formula	case	functional	remark	result
polar orthorhombic (Pca21) Hf0.5Zr0.5O2 with Zn on 3.12% of the cation sites and compensating vacancies on 1.56% of the O sites	stress-free, one quasi-random Zr16Hf15ZnO63 cell, uniform polarization reversal through the tetragonal structure	LDA	not checked against measurements	switching barrier 40.5 meV per formula unit; energy of the reversed state relative to the start, with the dopants left in place 9.2 meV per formula unit; spontaneous polarization (half the charge switched along c) 52.0 μC/cm²
wurtzite AlN with Ca on 25% of the cation sites and Hf on 25% of the cation sites	stress-free, one quasi-random Al24Ca12Hf12N48 cell, uniform polarization reversal through the layered hexagonal structure	LDA	not checked against measurements	switching barrier 61.7 meV per formula unit; energy of the reversed state relative to the start, with the dopants left in place -11.6 meV per formula unit; spontaneous polarization (half the charge switched along c) 92.1 μC/cm²
wurtzite GaN doped with 41.7% Sc on the cation sites	(0001) film, -1% biaxial strain, Ga28Sc20N48 SQS cell, homogeneous polarization switching via the h-BN-like structure	r2SCAN+rVV10	not checked against measurements	switching barrier 319.6 meV per formula unit; energy of the reversed state relative to the start, with the dopants left in place -1.6 meV per formula unit
wurtzite GaN with Hf on 12.5% of the cation sites and compensating vacancies on 4.17% of the cation sites	stress-free, one quasi-random Ga40Hf6N48 cell, lowest unconstrained path found for polarization reversal in 48 formula units	r2SCAN+rVV10	not checked against measurements	switching barrier 87.6 meV per formula unit
Pca2₁ Hf0.5Zr0.5O2 with 6.25% Ti on the cation sites	(111) thin film, in-plane biaxial strain -2%, one Hf15Zr15Ti2O64 quasirandom supercell, homogeneous ferroelectric switching along the Pbcm path in which O²⁻ penetrates the cation planes	r2SCAN+rVV10	not checked against measurements	switching barrier 117.2 meV per formula unit; energy of the reversed state relative to the start, with the dopants left in place -2.3 meV per formula unit; spontaneous polarization (half the charge switched along c) 65.6 μC/cm²; spontaneous polarization (normal to the film) 39.1 μC/cm²
Pca2₁ HfO2 with Sc on 3.12% and Ta on 3.12% of the cation sites	σ = 0, Hf30ScTaO64 SQS (one configuration), homogeneous P reversal through Pbcm, O anions traversing the metal planes	HSE06 on r2SCAN+rVV10 geometries	not checked against measurements	switching barrier 197.9 meV per formula unit
wurtzite ZnO doped with 33.3% Mg on the cation sites	film orientation (0001), +1% biaxial strain, single quasi-random Zn32Mg16O48 supercell, lowest unconstrained path located for switching 48 formula units	PBEsol	not checked against measurements	switching barrier 50.5 meV per formula unit
polar orthorhombic (Pca21) ZrO2 with Sr on 3.12% of the cation sites and compensating vacancies on 1.56% of the O sites	(111) film at -1% biaxial strain, one quasi-random Zr31SrO63 cell, uniform polarization reversal with the polar and spacer layers swapping roles	LDA	not checked against measurements	switching barrier 44.1 meV per formula unit; energy of the reversed state relative to the start, with the dopants left in place 29.1 meV per formula unit; spontaneous polarization (half the charge switched along c) 53.1 μC/cm²
wurtzite ZnO doped with 16.7% Cd on the cation sites	unstressed, one Zn40Cd8O48 SQS, uniform polarity inversion across the flat-layer hexagonal state	LDA	not checked against measurements	switching barrier 117.6 meV per formula unit; energy of the reversed state relative to the start, with the dopants left in place 0.4 meV per formula unit; spontaneous polarization (half the charge switched along c) 84.3 μC/cm²
Ca and Ti co-doped wurtzite GaN (12.5% and 12.5% of cation sites, respectively)	unstressed, one Ga36Ca6Ti6N48 SQS, +P to −P along the lowest unconstrained path located, 48 f.u. switched	LDA	not checked against measurements	switching barrier 78.1 meV per formula unit
orthorhombic Pca2_1 Hf0.5Zr0.5O2 with La and Ge on 6.25% and 3.12% of the cation sites and compensating V_O on 1.56% of the O sites	σ = 0, Zr15Hf14La2GeO63 SQS (one configuration), homogeneous P reversal through Pbcm, O anions traversing the metal planes	r2SCAN+rVV10	not checked against measurements	switching barrier 138.4 meV per formula unit; energy of the reversed state relative to the start, with the dopants left in place 32.2 meV per formula unit; spontaneous polarization (half the charge switched along c) 69.5 μC/cm²
Mg and Zr co-doped wurtzite AlN (12.5% and 12.5% of cation sites, respectively)	unstressed, one Al36Mg6Zr6N48 SQS, uniform polarity inversion across the flat-layer hexagonal state	PBEsol	not checked against measurements	switching barrier 91.6 meV per formula unit; energy of the reversed state relative to the start, with the dopants left in place -6.3 meV per formula unit; spontaneous polarization (half the charge switched along c) 116.1 μC/cm²
wurtzite Al0.67Sc0.33N doped with 8.33% Y on the cation sites	film orientation (0001), 0% biaxial strain, single quasi-random Al28Sc16Y4N48 supercell, lowest unconstrained path located for switching 48 formula units	HSE06 on r2SCAN+rVV10 geometries	not checked against measurements	switching barrier 63.0 meV per formula unit
wurtzite Al0.67Sc0.33N doped with 8.33% Lu on the cation sites	unstressed, one Al28Sc16Lu4N48 SQS, uniform polarity inversion across the flat-layer hexagonal state	r2SCAN	not checked against measurements	switching barrier 83.7 meV per formula unit; energy of the reversed state relative to the start, with the dopants left in place 3.3 meV per formula unit; spontaneous polarization (half the charge switched along c) 103.2 μC/cm²
wurtzite GaN with germanium substituted on 12.5% of cation sites and a compensating cation-vacancy concentration of 4.17% of cation sites	unstressed, one Ga40Ge6N48 SQS, +P to −P along the lowest unconstrained path located, 48 f.u. switched	r2SCAN+rVV10	not checked against measurements	switching barrier 107.9 meV per formula unit
Pca2₁ ZrO2 with 6.25% Ge on the cation sites	film orientation (111), +1% biaxial strain, single quasi-random Zr30Ge2O64 supercell, lowest unconstrained path located for switching 32 formula units	LDA	not checked against measurements; the path passes a structure below both polar states	switching barrier 7.0 meV per formula unit
polar orthorhombic (Pca21) ZrO2 with Lu on 12.5% of the cation sites and Nb on 12.5% of the cation sites	stress-free, one quasi-random Zr24Lu4Nb4O64 cell, uniform polarization reversal through the tetragonal structure	r2SCAN	not checked against measurements	switching barrier 29.7 meV per formula unit; energy of the reversed state relative to the start, with the dopants left in place -1.4 meV per formula unit; spontaneous polarization (half the charge switched along c) 51.1 μC/cm²
Pca2₁ ZrO2 with 6.25% Si on the cation sites	film orientation (001), -1% biaxial strain, single quasi-random Zr30Si2O64 supercell, lowest unconstrained path located for switching 32 formula units	PBEsol	not checked against measurements; the path passes a structure below both polar states	switching barrier 1.3 meV per formula unit
polar orthorhombic (Pca21) Hf0.5Zr0.5O2 with Mg on 3.12% of the cation sites and compensating vacancies on 1.56% of the O sites	(001) film at -2% biaxial strain, one quasi-random Zr16Hf15MgO63 cell, uniform polarization reversal with the polar and spacer layers swapping roles	PBEsol	not checked against measurements	switching barrier 58.2 meV per formula unit; energy of the reversed state relative to the start, with the dopants left in place 24.7 meV per formula unit; spontaneous polarization (half the charge switched along c) 56.3 μC/cm²
orthorhombic Pca2_1 HfO2 with Y and Gd on 3.12% and 3.12% of the cation sites and compensating V_O on 1.56% of the O sites	σ = 0, Hf30YGdO63 SQS (one configuration), homogeneous P reversal through Pbcm, O anions traversing the metal planes	PBEsol	not checked against measurements	switching barrier 162.2 meV per formula unit; energy of the reversed state relative to the start, with the dopants left in place 2.9 meV per formula unit; spontaneous polarization (half the charge switched along c) 67.0 μC/cm²
Pca2₁ ZrO2 with Gd on 12.5% and Ta on 12.5% of the cation sites	σ = 0, Zr24Gd4Ta4O64 SQS (one configuration), homogeneous P reversal through Pbcm, O anions traversing the metal planes	LDA	not checked against measurements	switching barrier 119.0 meV per formula unit; energy of the reversed state relative to the start, with the dopants left in place 0.4 meV per formula unit; spontaneous polarization (half the charge switched along c) 66.3 μC/cm²
polar orthorhombic (Pca21) HfO2	stress-free, uniform polarization reversal with the polar and spacer layers swapping roles	RPA@r2SCAN on r2SCAN+rVV10 geometries	not checked against measurements; another path to the same state is lower	switching barrier 98.0 meV per formula unit
wurtzite AlN with Si on 12.5% of the cation sites and compensating vacancies on 4.17% of the cation sites	stress-free, one quasi-random Al40Si6N48 cell, lowest unconstrained path found for polarization reversal in 48 formula units	r2SCAN	not checked against measurements	switching barrier 79.4 meV per formula unit
wurtzite AlN with Lu on 16.7% of the cation sites	stress-free, one quasi-random Al40Lu8N48 cell, lowest unconstrained path found for polarization reversal in 48 formula units	r2SCAN+rVV10	not checked against measurements	switching barrier 76.5 meV per formula unit
w-GaN:Sc with Sc at 50% of cation sites, filling adjacent (0001) cation layers successively	free of stress, Ga24Sc24N48 per cell, coherent 180° polarization switching through the hexagonal layered form	r2SCAN+rVV10	not checked against measurements	switching barrier 99.7 meV per formula unit; energy of the reversed state relative to the start, with the dopants left in place 0.0 meV per formula unit
Pca2₁ HfO2 with 6.25% Ce on the cation sites	(111) film, +2% biaxial strain, Hf30Ce2O64 SQS cell, homogeneous polarization switching via the tetragonal phase	r2SCAN+rVV10	not checked against measurements	switching barrier 54.6 meV per formula unit; energy of the reversed state relative to the start, with the dopants left in place -2.4 meV per formula unit; spontaneous polarization (half the charge switched along c) 46.2 μC/cm²; spontaneous polarization (normal to the film) 26.3 μC/cm²
wurtzite GaN with La on 25% of the cation sites	stress-free, one quasi-random Ga36La12N48 cell, uniform polarization reversal through the layered hexagonal structure	r2SCAN+rVV10	not checked against measurements	switching barrier 375.8 meV per formula unit; energy of the reversed state relative to the start, with the dopants left in place 15.2 meV per formula unit; spontaneous polarization (half the charge switched along c) 114.0 μC/cm²
polar orthorhombic (Pca21) Hf0.5Zr0.5O2 with La on 6.25% of the cation sites and compensating vacancies on 1.56% of the O sites	(001) thin film, in-plane biaxial strain -2%, one Hf15Zr15La2O63 quasirandom supercell, homogeneous ferroelectric switching along the Pbcm path in which O²⁻ penetrates the cation planes	LDA	not checked against measurements	switching barrier 129.5 meV per formula unit; energy of the reversed state relative to the start, with the dopants left in place 3.7 meV per formula unit; spontaneous polarization (half the charge switched along c) 65.5 μC/cm²
wurtzite AlN doped with 33.3% Cr on the cation sites	unstressed, one Al32Cr16N48 SQS, +P to −P along the lowest unconstrained path located, 48 f.u. switched	HSE06 on r2SCAN+rVV10 geometries	not checked against measurements; a structure has almost no gap, so the k-mesh may be too coarse; the saddle is unconfirmed; a structure wasn't relaxed in its final electronic state; an electronic state is unsure	switching barrier 72.1 meV per formula unit
Pca2₁ HfO2 with Ga on 12.5% and Nb on 12.5% of the cation sites	σ = 0, Hf24Ga4Nb4O64 SQS (one configuration), homogeneous P reversal through Pbcm, O anions traversing the metal planes	HSE06 on r2SCAN+rVV10 geometries	not checked against measurements	switching barrier 173.6 meV per formula unit
Zn and Hf co-doped wurtzite GaN (16.7% and 16.7% of cation sites, respectively)	unstressed, one Ga32Zn8Hf8N48 SQS, uniform polarity inversion across the flat-layer hexagonal state	HSE06 on r2SCAN+rVV10 geometries	not checked against measurements	switching barrier 283.2 meV per formula unit
wurtzite Al0.75Sc0.25N doped with 8.33% B on the cation sites	(0001) film, -3% biaxial strain, Al32Sc12B4N48 SQS cell, homogeneous polarization switching via the h-BN-like structure	r2SCAN	not checked against measurements	switching barrier 346.6 meV per formula unit; energy of the reversed state relative to the start, with the dopants left in place -3.5 meV per formula unit